Simulation summary

- orthorhombic InMg₂Ba in Cmcm: DFT (r2SCAN) shear modulus G 18.0 GPa, Young modulus 45.0 GPa, Poisson's ratio ν 0.25, ρ 3.87 g cm⁻³, bulk modulus under hydrostatic loading 29.6 GPa, universal anisotropy factor AU 0.49